At the DD-RSH-CAM level, Sn at the Mo position (SnMo) in 2H-molybdenum(IV) selenide in P6₃/mmc shows a zero phonon line (electron capture at charge 0) of 0.88 eV, a relaxation energy (electron capture at charge 0) of 0.02 eV, an emission peak if radiative (electron capture at charge 0) of 0.86 eV and an emission width at 300 K (electron capture at charge 0) of 0.08 eV.
At the rev-vdW-DF2 level, the CH₃C(O)CH₂O* + O* → CH₂C(O)CH₂O* + OH* step on the (111) surface of Cu (remark: not checked against measurements) shows a reaction energy (each species adsorbed separately) of -0.09 eV.
At the PBEsol on HSE06 geometries level, F on O's site next to Li on Zn's site in InGaZnO4 in P2/m (Ga and Zn ordered in rows, charge +2, spin 1, on the O site with 3 In and 1 Zn at a mean 2.12 Å, about C1 symmetry, nucleus: In with 6 O at 2.14 to 2.23 Å, 4.56 Å from the atom with the most spin) (remark: the isotropic part lacks core polarization) shows an isotropic ¹¹⁵In hyperfine coupling a of -20.9 MHz and an axial ¹¹⁵In hyperfine coupling b (A∥ = a + 2b) of 0.35 MHz.
At the GGA-PBEsol level, polar orthorhombic (Pca21) HfO2 with Sr on 3.12% of the cation sites and compensating vacancies on 1.56% of the O sites ((111) film at -2% biaxial strain, one quasi-random Hf31SrO63 cell, lowest unconstrained path found for polarization reversal in 32 formula units) (remark: not checked against measurements) shows a switching barrier of 26.5 meV per formula unit.
At the PBEsol ΔSCF on r2SCAN+rVV10 geometries level, a C atom (in C7H10HfN; bonded to H, 2 C and Hf; one of 5 alike) of the adsorbed product of the step O-Hf(C5H5)(NMe2)2* → O-Hf(C5H5)(NMeCH2)* + HNMe2 (earlier: HfCp(NMe2)3 binds at O-H and loses NMe2 as HNMe2) on α-cristobalite SiO2(101) with 4.9 single silanols per nm² (coverage 0.61 per nm²) (remark: its lab check passed, but had no case like this; the product may have lower forms) shows a core-level C 1s binding energy (from the vacuum level of the adsorbate-free surface, calibrated to one measured line) of 289.91 eV.
According to r2SCAN+rVV10, Zn-Zr co-doped h-BN-like GaN (12.5% Zn, 12.5% Zr of cation sites), constrained to be planar (stress-free, one quasi-random Ga36Zn6Zr6N48 cell) (remark: not checked against measurements) has a lattice constant a of 3.368 Å and a lattice constant c of 4.723 Å.
According to harmonic transition-state theory on RPBE//rev-vdW-DF2, the reaction H2O* + Cl* → HCl* + OH* on Mo/Si-terminated tetragonal MoSi2(110) has a log10 of the forward rate constant in s⁻¹ (200 °C, per site at unit coverages) of 1.9, a log10 of the forward rate constant in s⁻¹ (300 °C, per site at unit coverages) of 3.7, a log10 of the forward rate constant in s⁻¹ (400 °C, per site at unit coverages) of 4.9 and a log10 of the backward rate constant in s⁻¹ (300 °C, per site at unit coverages) of 11.6.
According to harmonic transition-state theory on r2SCAN+rVV10//rev-vdW-DF2, NH₂* + O* → NH* + OH* on Si-terminated RhSi(011) (MnP-type, b < a < c) (remark: the same calculation in rev-vdW-DF2 missed its lab check on barriers) has a log10 of the forward rate constant in s⁻¹ (200 °C, per site at unit coverages) of 11.0, a log10 of the forward rate constant in s⁻¹ (300 °C, per site at unit coverages) of 11.4, a log10 of the forward rate constant in s⁻¹ (400 °C, per site at unit coverages) of 11.6 and a log10 of the backward rate constant in s⁻¹ (300 °C, per site at unit coverages) of 13.1.
At the ωB97M-V/C-PCM//B3LYP-D4 level, Ge–Ge bond oxidation by H₂O₂ in water (Ge(SiH₃)₂(OH)-GeH₃ cluster model of SiGe) (3 further explicit waters, etchant at 1 mol/L, one-step oxidation) (remark: this method missed its lab check; B3LYP-D4 and ωB97M-V disagree, so the saddle may be misplaced; probably too high, as this functional overestimates saddles with a long O-O bond; ωB97M-V's barriers for Ge and SiGe are far above those from measured etch rates) shows a Gibbs energy barrier at 25 °C (largest rise from the reactants or any minimum reached first) of 160.5 kJ/mol and a log10 of the Eyring rate per bond in s⁻¹ (25 °C, 1 mol/L of etchant) of -15.3.
At the HSE06 (relaxed in HSE06) level, one N atom replacing one O atom in amorphous In-Zn oxide (In:Zn atomic ratio 1:5) (at an O site originally bonded to Zn at 1.94 Å, Zn at 1.94 Å, Zn at 2.03 Å, Zn at 2.14 Å) (remark: a learned potential made the glass; not checked against measurements, and a related check on crystals missed; the RPA puts such levels lower in energy; one site in one model) shows a transition level below conduction band (+1/-1) of 0.66 eV.
According to r2SCAN on HSE06 geometries, interstitial O adjacent to B at the Si position (Oᵢ–B_Si) in 4H-carborundum (4H polytype, charge 0, spin 1/2, on the hexagonal site of Si, about C1 symmetry, nucleus: O with 1 B at 1.38 Å and 1 C at 1.44 Å, part of the defect, 2.29 Å from the atom with the most spin) (remark: in a test radical the isotropic part was over 25% off the all-electron value) has an isotropic ¹⁷O hyperfine coupling a of -134 MHz and an axial ¹⁷O hyperfine coupling b (A∥ = a + 2b) of -9.64 MHz.
According to ωB97X-D3(BJ), gaseous Hf(CH3)Cp2Cl has a dipole moment of 3.57 D.